Calculated properties

Crystal; Space group; Case; Theory; Remark; Result
Ti5Se4; I4/m; (001) facet, 6.9 Å film; LDA; -; DOS within ~0.2 eV of EF 1.166 states/eV per atom
Ca3Mg4; P63/m; (0001) surface, 13.6 Å film; GGA-PBEsol; -; vacuum work function 3.2 eV
Ba2Nb5O9; P4/mmm; Ag dopant on a Nb site (5-fold site), 1 in 10; GGA-PBEsol; -; substitution energy E_sub 3.9 eV
ruthenium diboride; Pmmn; (100) facet, 10.0 Å film; GAM; -; DOS within ~0.2 eV of EF 0.281 states/eV per atom
LaY2ScO6; Cm; (010) facet, 5.6 Å film; HSE; -; surface formation energy 1.2 J m⁻²
Ti5GeSb2; I4/mcm; -; r²SCAN; -; "a 10.41 Å; c lattice constant 5.175 Å; calculated density 6.573 g cm⁻³; mean NN distance 2.675 Å; closest atom–atom distance 2.587 Å"
Ca3PtAl3Sn2; P-62m; (10-10) surface, 18.8 Å film; r²SCAN; -; surface formation energy 0.9 J m⁻²
Hf5In3; P63/mcm; -; r²SCAN; -; DOS within ~0.4 eV of EF 0.760 states/eV per atom
MnZnGa4O8; F-43m; -; r2SCAN0; -; computed energy band gap 4.0 eV
InSn; Pmmn; Zn dopant on an In site, 25% Zn; LDA; -; DOS within ~0.4 eV of EF 0.467 states/eV per atom
ZnIn5Ga4; C2/m; -; r2SCAN+D3(BJ)-ATM; doubtful; DOS within ~0.2 eV of EF 0.361 states/eV per atom
Hf2NbC3; I4/mmm; neutral Hf vacancy, 30-atom cell, from the pure elements; r²SCAN; -; defect formation energy 7.8 eV